Simulation summary

Calculations on the Mn_Hf defect in monoclinic HfO₂ (P2₁/c) (defects with charge -2 and 5 unpaired electrons, no phonon scattering by free carriers, mean over crystal directions) with r²SCAN + T-matrix and Boltzmann transport (remark: this method missed its lab check on dopants that give free carriers; the defect's scattering is probably a little low; leaves out scattering by the defect's spin or reorientation; the host's anharmonic force constants fit less well than usual) yield a threshold defect concentration (lowering the lattice thermal conductivity at 300 K by 10%) of 7.7e+19 cm⁻³.

Calculations on Na on C's site in 3C-SiC (F-43m) (charge +2, 1 unpaired electron, Na relaxed off the site, no free-carrier scattering) with r²SCAN + T-matrix and Boltzmann transport (remark: this method missed its lab check on dopants that give free carriers; the defect's scattering is probably a little low; leaves out scattering by the defect's spin or reorientation; rough, as an atom is too loosely held to be harmonic) yield a threshold defect concentration (lowering the lattice thermal conductivity at 300 K by 10%) of 2.1e+18 cm⁻³ and a threshold defect concentration (lowering the lattice thermal conductivity at 300 K by 50%) of 3.2e+19 cm⁻³.

With r²SCAN + T-matrix and Boltzmann transport, we obtain for the C_Se defect in sphalerite ZnSe (charge state -2, free-carrier scattering neglected) (remark: this method missed its lab check on dopants that give free carriers; the defect's scattering is probably a little low) a threshold defect concentration (lowering the lattice thermal conductivity at 300 K by 10%) of 2.8e+19 cm⁻³ and a threshold defect concentration (lowering the lattice thermal conductivity at 300 K by 50%) of 5.4e+20 cm⁻³.

With HSE06 (partly with r²SCAN force constants) + T-matrix and Boltzmann transport, we obtain for Sb on Zn's site in ZnInGaO4 (R3m) (ordered model, charge +2, 1 unpaired electron, no free-carrier scattering, averaged over directions) (remark: the same calculation in r2SCAN missed its lab check on dopants that give free carriers; the defect's scattering is probably a little low; leaves out scattering by the defect's spin or reorientation; the real, disordered material conducts heat much less well) a threshold defect concentration (lowering the lattice thermal conductivity at 300 K by 10%) of 4.3e+18 cm⁻³ and a threshold defect concentration (lowering the lattice thermal conductivity at 300 K by 50%) of 1.1e+20 cm⁻³.

With HSE06 (partly with r²SCAN force constants) + T-matrix and Boltzmann transport, we obtain for the C_O defect in rutile SnO₂ (P4₂/mnm) (defect charge -1, spin moment 1 μB, scattering by free carriers excluded, direction-averaged) (remark: the same calculation in r2SCAN missed its lab check on dopants that give free carriers; the defect's scattering is probably a little low; leaves out scattering by the defect's spin or reorientation) a threshold defect concentration (lowering the lattice thermal conductivity at 300 K by 10%) of 1.1e+20 cm⁻³.

With r²SCAN + T-matrix and Boltzmann transport, we obtain for the Cr_Ga defect in alpha-Ga₂O₃ (R3̄c) (zero charge, 3 unpaired e⁻, directional avg.) (remark: this method missed its lab check; leaves out scattering by the defect's spin or reorientation) a threshold defect concentration (lowering the lattice thermal conductivity at 300 K by 10%) of 6.4e+20 cm⁻³.